Computed values

Formula & Case & Method & Remark & Result \\
\hline
hydroxylated α-Al₂O₃(0001) surface bearing 5.1 terminal OH and 5.1 bridging OH per nm² & reaction O-H* + InMe3 → O-InMe2* + CH4 (first ligand exchange), 1.37 nm² supercell & rev-vdW-DF2//r2SCAN+rVV10 & not checked against measurements & initial-state adsorption energy ΔE_ads (negative if energetically favourable) -0.71 eV; energy of reaction ΔEr (reactants and products both separated) -2.32 eV; net energy change for adsorption plus surface reaction, starting from separated reactants and excluding product desorption -1.90 eV \\
amorphous InGaZnO_x (In/Ga/Zn molar ratio 2/1/1) & O atom (bonded to 1 In and 2 Ga; to 1 In, 2 Ga and 1 Zn without the defect; 2.08 Å from the defect) at an O vacancy (charge 0; the missing O was bonded to 2 In, 1 Ga and 1 Zn; nearest metals Ga at 2.2 Å, Zn at 2.2 Å, In at 2.3 Å, In at 2.6 Å and In at 3.0 Å) & DFT (r2SCAN) & such values missed their lab check; a learned potential made the glass; includes a lasting rearrangement of the glass & ¹⁷O quadrupole coupling C_Q (eQV_zz/h) 3.55 MHz; asymmetry ηQ of the quadrupole coupling tensor 0.83 \\
bilayer of GaSe-type GaInTe2 (Te-Ga-In-Te from the bottom) in AbbA BccB stacking & sites labeled bottom to top, uppercase for anions and lowercase for cations & HSE06 on r2SCAN+rVV10 geometries & not checked against measurements & calculated bandgap 1.6 eV \\
surface reaction HF(a) → F(a) + H(a) over Si-terminated Mo₃Si(110) precovered by F at 8.9 per nm² & surface cell area 1.35 nm² & r2SCAN+rVV10//rev-vdW-DF2 & the same calculation in rev-vdW-DF2 missed its lab check on clean surfaces' barriers; the surface itself rearranges; any barrier to entering the layer is left out & transition-state energy relative to the gas-phase reactant -0.14 eV \\
clean rutile TiO₂ (110) surface & ordered monolayer of the thiol C6H5F9S (R-SH → RS* + H*, R = 1H,1H,2H,2H-perfluorohexyl, H* on a surface anion) & rev-vdW-DF2 & not checked against measurements; sensitive to the slab's thickness; a small difference, which magnifies errors & energy change per molecule added on taking the packing density from 2.09 to 2.61 per nm² (negative if energy is released) -0.9 eV \\
m-zirconium(IV) oxide & chlorine substituting for oxygen paired with lanthanum substituting for zirconium, q = 0, 3-fold coordinated O site, host O–Zr bond lengths 2.05–2.16 Å & DFT (r2SCAN) & such values missed their lab check, which had only other elements & initial-state Zr 3d core-level shift ΔEB with respect to the perfect crystal for the atom at 2.8 Å from the defect centre 0.00 eV; initial-state Zr 3d core-level shift ΔEB with respect to the perfect crystal for the atom at 2.9 Å from the defect centre 0.09 eV; initial-state Zr 3d core-level shift ΔEB with respect to the perfect crystal for the atom at 4.2 Å from the defect centre 0.04 eV; initial-state Zr 3d core-level shift ΔEB with respect to the perfect crystal for the atom at 5.7 Å from the defect centre -0.18 eV \\
amorphous InGaO_x (In/Ga = 3/1) & metal with a share of the trapped electrons at interstitial H (charge -1; with two electrons trapped on metals) & DFT (r2SCAN) & such values missed their lab check, which had only other elements; a learned potential made the glass; most sites may ionize in a larger cell; some sites aren't minima in HSE06; most sites include a lasting rearrangement of the glass; most sites are probably less stable than at charge +1 & mean magnitude of the ¹¹⁵In quadrupolar coupling constant C_Q over 48 sites where that atom is In 263 MHz; lowest absolute value of C_Q(¹¹⁵In) across 48 sites occupied by indium 67 MHz; ¹¹⁵In C_Q magnitude (max. of 48 In sites) 565 MHz; SD (1σ) of abs(C_Q) for ¹¹⁵In over 48 In sites 99 MHz; mean absolute ¹¹⁵In NQCC (C_Q) for the 11 sites with 3 O in the first coordination shell 344 MHz; mean absolute ¹¹⁵In NQCC (C_Q) for the 24 sites with 4 O in the first coordination shell 258 MHz \\
single S atom inserted into amorphous TiN & in one cell, at the highest saddle of the easiest endless path, with nearby atoms Ti 2.22, Ti 2.25, Ti 2.32, Ti 2.39, Ti 2.47 Å away & DFT (r2SCAN) & a learned potential made the glass & Bader charge on S -1.21 e; approximate volume change per added S atom 16.9 Å3; largest displacement of any host atom (here N) 1.65 Å \\
amorphous InGaZnO₄ network & reaction In-O + HF → In-F + H-O of one molecule with one In-O bond, lowest value found among bonds of this type & PBE0-D3(BJ) on r2SCAN+rVV10 geometries & the same calculation in r2SCAN+rVV10 missed its lab check on reaction energies; a learned potential made the glass; the search is unsure in glasses with a metal; the attacked bond doesn't fully break & reaction energy ΔE referenced to the isolated molecule and the bare glass, negative if favorable -1.07 eV \\
rock salt ZnO with Na on 16.7% of the cation sites and In on 16.7% of the cation sites & stress-free, one quasi-random Zn32Na8In8O48 cell & r2SCAN+rVV10 & this method missed its lab check & energy above the wurtzite phase -57.2 meV per formula unit \\
rutile GeO2 (P42/mnm) with Ta on 2.08% of the Ge sites (7.5×10²⁰ cm⁻³) & periodic array of neutral dopants, at the undoped r2SCAN lattice, no spin-orbit coupling & DFT (r2SCAN) & not checked against measurements; dopant states pin the Fermi level, so the carrier count is an estimate & ΔEV on doping (host-core aligned) -0.017 eV; unfolded spectral weight of the valence band maximum 99 %; projection of the VBM state onto Ta 0.0 %; minority-spin VBM minus majority-spin VBM 0.000 eV; CBM shift upon doping, with host-core alignment 0.088 eV; conduction-band-edge spectral weight after doping 97 % \\
substitutional zinc (Zn_Al) near the interface in an amorphous Al₂O₃-on-InGaZn₄O₇ stack, both layers amorphous & 5.1 Å from interface 2 in a-Al₂O₃, coordinated by 5 O & hybrid DFT (HSE06) & one site in one model & net magnetic moment (spin only) in charge state -1 0.00 μ_B; shortest bond length of the Zn atom, to O, charge state -1 1.952 Å; intrinsic atomic orbital charge, Zn atom, q = -1 1.56 e \\
adsorbate-free Ag (111) facet & Cl atom (bonded to 3 Ag of the surface) of the adsorbed product of the step MoCl5 → MoCl4* + Cl*, adsorbate coverage of 0.87 per nm² & PBEsol ΔSCF on r2SCAN+rVV10 geometries & not checked against measurements; may be in another magnetic state; the product may have lower forms & ΔBE(Cl 2p3/2) vs. Cl bonded to H in HCl(g) (adsorbate-free surface work function Φ added) -5.87 eV \\
Si dangling bond (backed by three C) with added Br near the interface of nitrided SiO2 on the polar faces of 4H-SiC & 0.7 Å deep on the 4H-SiC side of interface 1, nitrided SiO₂/Si-face 4H-SiC(0001) & HISS & one site in one model; shallow levels aren't counted; a lower structure may be missing; its depth differs with its charge & stable charge state across the 4H-SiC band gap 0.00 e \\
diamond(111), with one H on each top C atom, after replacing 9.1 H per nm² by Cl & reaction H(surface) + 1/2 Cl2(g) → Cl(surface) + 1/2 H2(g), 0.88 nm² cell & RPBE//r2SCAN+rVV10 & r2SCAN+rVV10 missed its lab check on metals & mean reaction energy between zero coverage and this coverage 0.81 eV \\
amorphous InGaZnO_x (In/Ga/Zn molar ratio 2/1/3) & O atom (neighbours In at 2.13 Å (which has 5 O), In at 2.16 Å (5 O), In at 2.23 Å (6 O), In at 2.27 Å (6 O); 2.84 Å from the defect) at an O vacancy (charge 0; the missing O was bonded to 1 In, 1 Ga and 1 Zn; nearest metals Ga at 1.7 Å, Zn at 1.7 Å, In at 2.2 Å, In at 3.0 Å and Zn at 3.3 Å), 1 eV broadening, energies calibrated against the measured ZnO peak & LAK with a full core hole on r2SCAN geometries & such values missed their lab check; a learned potential made the glass & rising-edge energy at 0.25 Mb in the O K-edge absorption spectrum 531.36 eV; intensity-weighted mean energy of the O K-edge absorption (528–548 eV) 538.17 eV; 1st peak energy in O K-XANES (of 2 peaks) 532.3 eV; hν at the 2nd of 2 O K-edge absorption maxima 538.9 eV \\